Simulation summary

compound & symmetry & method & remark & ΔH$_{mix}$ relative to KNa$_2$YCl$_6$ (R3) and KNa$_2$YBr$_6$ (R3) [meV per atom] \\
\hline
triclinic KNa$_2$YBrCl$_5$ & P1, no. 1 & SCAN & doubtful: it includes the strain energy of another functional's geometry & -1.460 \\